Calculated properties

transition-state theory on rev-vdW-DF2//r2SCAN+rVV10 run on amorphous HfO2 film surface with an areal OH density of 6.7/nm², reaction O-H* + LaCp3 → O-La(C5H5)2* + CpH (LaCp3 = tris(cyclopentadienyl)lanthanum), in-plane cell area 1.19 nm², pressure of the gas 10 Pa (remark: this method missed its lab check on sticking probabilities; one patch of a glass that a learned potential made) finished: Arrhenius activation energy of the reaction from the adsorbed state (250 °C) = 0.32 eV, log10 of the rate constant of the reaction from the adsorbed state in s⁻¹ (250 °C) = 9.6, log10 of the reverse rate constant in s⁻¹ (250 °C) = 6.4, log10 of the reaction probability per collision (250 °C) = 0.0
transition-state theory on rev-vdW-DF2//r2SCAN+rVV10 run on pristine (100) surface of TiN, reaction Si2Cl6 → Si(SiCl3)Cl2* + Cl* at a full inhibitor layer of butanethiol (bound by BuSH → C4H9S* + ½ H2; 5.6 per nm²), less one molecule per cell,, in-plane cell area 1.78 nm², pressure of the gas 10 Pa (remark: not checked against measurements; from a constrained structure, not a true saddle; the inhibitors move aside, over an unknown barrier; the reference layer relaxed to a lower form; the top may be a constrained point on the way into the layer; with estimated vibrations) finished: Arrhenius activation energy of the reaction from the adsorbed state (400 °C) = 1.41 eV, log10 of the rate constant of the reaction from the adsorbed state in s⁻¹ (400 °C) = 1.2, log10 of the forward rate per site in s⁻¹, ignoring the reverse reaction (400 °C) = -9.6
transition-state theory on rev-vdW-DF2//r2SCAN+rVV10 run on α-cristobalite SiO2(101) with 4.9 single silanols per nm², reaction O-H* + Ru(PhEt)(Et-chd) → O-Ru(PhEt)(Et-chd·H)* (Ru(PhEt)(Et-chd) = (1-ethyl-1,4-cyclohexadiene)(ethylbenzene)ruthenium), 1.63 nm² cell, gas at 10 Pa (remark: this method missed its lab check on sticking probabilities; a lower path may exist) finished: Arrhenius activation energy of the reaction from the adsorbed state (250 °C) = 0.98 eV, log10 of the rate constant of the reaction from the adsorbed state in s⁻¹ (250 °C) = 3.1, log10 of the reverse rate constant in s⁻¹ (250 °C) = 8.6, log10 of the forward rate per site in s⁻¹, ignoring the reverse reaction (250 °C) = -4.6
transition-state theory on optB88-vdW//r2SCAN+rVV10 run on Cu(110) (clean surface), reaction MoCl5 → MoCl4* + Cl* at a full inhibitor layer of (dimethylamino)trimethylsilane (bound by SiMe3(NMe2) → SiC5H14N* + ½ H2; 1.9 per nm²), in-plane cell area 1.08 nm², pressure of the gas 10 Pa (remark: not checked against measurements; an unconfirmed saddle; the inhibitors move aside, over an unknown barrier; with estimated vibrations) finished: Arrhenius activation energy of the reaction from the adsorbed state (400 °C) = 0.38 eV, log10 of the rate constant of the reaction from the adsorbed state in s⁻¹ (400 °C) = 10.3, log10 of the reverse rate constant in s⁻¹ (400 °C) = 8.4, log10 of the forward rate per site in s⁻¹, ignoring the reverse reaction (400 °C) = 4.1
transition-state theory on r2SCAN+rVV10 run on bare W(110), reaction Mo(MeCp)(CO)2(NO) → Mo(MeCp)(CO)2(NO)* (between the inhibitors; Mo(MeCp)(CO)2(NO) = dicarbonyl(methylcyclopentadienyl)(nitrosyl)molybdenum) at a full inhibitor layer of butanethiol (bound by BuSH → C4H9S* + ½ H2; 6.1 per nm²), less one molecule per cell,, 1.48 nm² cell, gas at 10 Pa (remark: not checked against measurements; from a constrained structure, not a true saddle; the reference layer relaxed to a lower form; the top may be a constrained point on the way into the layer; with estimated vibrations) finished: Arrhenius activation energy of the reaction from the adsorbed state (250 °C) = 1.31 eV, log10 of the prefactor of the reaction from the adsorbed state in s⁻¹ (250 °C) = 12.1, log10 of the rate constant of the reaction from the adsorbed state in s⁻¹ (250 °C) = -0.5, log10 of the reverse rate constant in s⁻¹ (250 °C) = -14.6, log10 of the reaction probability per collision (250 °C) = -13.2